## Cu2CdHfO4 (I4mm, No. 107)
SevenNet-0 (machine-learned potential) results
remark: without LO-TO splitting
top zone-centre optical mode: 510 cm-1

## SnSi5 (P3m1, No. 156), biaxially strained by -1.2% in the (0001) plane
PBEsol results
remark: without LO-TO splitting
top zone-centre optical mode: 483 cm-1

## InGaAlP3 (P63mc)
PBEsol results
remark: without LO-TO splitting
top zone-centre optical mode: 445 cm-1

## GeTiO3 (R-3, No. 148)
rev-vdW-DF2 results
remark: without LO-TO splitting
top zone-centre optical mode: 663 cm-1